Mo$_3$CrN$_4$ [P$\bar{3}$m1, trigonal], (10$\bar{1}$0) surface plane, d$_{slab}$ = 7.4 Å / LDA (remark: doubtful) / D(E) averaged from about 0.2 eV below to about 0.2 eV above E$_F$ 0.723 states/eV per atom
La2GaAl2As [Imm2], (010) surface, 6.5 Å film / r2SCAN / D(E) averaged from about 0.2 eV below to about 0.2 eV above E$_F$ 0.520 states/eV per atom
Heusler TiCo2Mn [Fm-3m] / r2SCAN (remark: doubtful) / D(E) averaged from about 0.2 eV below to about 0.2 eV above E$_F$ 0.348 states/eV per atom / mean Fermi velocity ⟨v$_F$⟩ 4.218 10⁵ m/s / electron spin polarization in an energy window around E$_F$ 76.98 % / maximum atom-resolved spin moment 3.408 μB
TaNbW$_2$O$_8$ [Cmm2, orthorhombic], (010) surface plane, d$_{slab}$ = 3.5 Å / PBEsol (remark: doubtful) / D(E) averaged from about 0.2 eV below to about 0.2 eV above E$_F$ 0.212 states/eV per atom